Computed values

DFT-r2SCAN predicts that tetragonal Ca4PdAg (P4/mcc, no. 124) has a mean Bader basin volume (Ca) of 20.2 Å³, a mean Bader basin volume (Pd) of 46.6 Å³ and a mean Bader basin volume (Ag) of 47.5 Å³. DFT-r2SCAN gives cubic HfPtZn2 (F-43m, no. 216) an absorption of a small sphere in water (400 to 700 nm) of 15 μm²/μm³ and an absorption of a small sphere in water (700 to 1350 nm) of 2.9 μm²/μm³.